DFT results

RPBE on rescaled r2SCAN geometries predicts that a freestanding NW (wire axis ∥ [110], D = 1.94 nm) of cobalt disilicide (CoSi2) [No. 225] (89 atoms per repeat, as Co30Si59) (remark: not checked against measurements) has an excess energy with respect to bulk at 0 K with metallic cobalt as the reference for surplus atoms of 0.265 eV atom⁻¹ and a surface energy per nominal area at 0 K (excess atoms referenced to Co metal) of 1.61 J m-2.